{"compound": "monoclinic HfO2", "space_group": "P21/c", "system": "Ba on Hf's site next to Ta on Hf's site, charge -2, spin 1/2, about C1 symmetry, nucleus: O with 1 Hf at 1.99 Å, 1 Ta at 1.99 Å and 1 Ba at 2.55 Å, 1.99 Å from the atom with the most spin", "method": "HSE06", "isotropic hyperfine parameter a for ¹⁷O [MHz]": 5.45, "anisotropic ¹⁷O hyperfine coupling constant b (A∥ = a + 2b) [MHz]": -3.93, "e²qQ/h for ¹⁷O [MHz]": -2.26, "asymmetry parameter η": 0.87, "atomic spin population (Voronoi partitioning) [electrons]": 0.041, "s-projected spin magnetization within the atom's PAW sphere [electrons]": -0.001}
{"compound": "SiO₂(101) (α-cristobalite, 4.9 single silanols/nm²)", "system": "reaction O-ZrI3* + H2O → O-ZrI2(OH)* + HI (co-reactant's ligand exchange; following O-H* + ZrI4 → O-ZrI3* + HI; the grafted Zr is bonded to one O and one OH of the surface), calculated in a cell of 1.63 square nanometers", "method": "transition-state theory on rev-vdW-DF2//r2SCAN+rVV10", "remark": "r2SCAN+rVV10 missed its lab check on barriers", "lg(k/s⁻¹) for passage over the barrier from the adsorbed state at 400 °C": 6.4}